First-principles data

DFT-PBEsol run on monoclinic MnAg4Pt4 (Cm, no. 8) finished: net spin moment = 0.49 μ_B/atom
DFT-r2SCAN run on hexagonal CoNiCu2(11-20) slab (P-6m2, no. 187), film 6.2 angstroms in thickness finished: net spin moment = 0.62 μ_B/atom
DFT (LDA) run on orthorhombic Cr2Te2BrI (Pmm2, no. 25), free-standing 2D crystal, 2-layer finished: net spin moment = 1.02 μ_B/atom
DFT-r2SCAN run on orthorhombic CrAsTe(100) slab (Pca21, no. 29), film 12.6 angstroms in thickness finished: net spin moment = 1.00 μ_B/atom